{"formula": "InGaZnO₄ quenched into the amorphous state at 270 K ps⁻¹", "case": "O atom (bonded to 1 In, 1 Ga and 1 Zn; 2.85 Å from the defect) at an O vacancy holding one H (charge -1; as H on metal; the missing O was bonded to 2 In and 2 Zn; nearest metals Zn at 1.9 Å, In at 2.0 Å, In at 2.5 Å, Zn at 2.8 Å and In at 3.5 Å)", "xc": "r2SCAN", "remark": "such values missed their lab check; a learned potential made the glass; metals trap two of the electrons, and in HSE06 such forms are almost never as stable as charge +1; includes a lasting rearrangement of the glass", "NQCC C_Q for ¹⁷O [MHz]": 5.72, "EFG asymmetry parameter η": 0.48}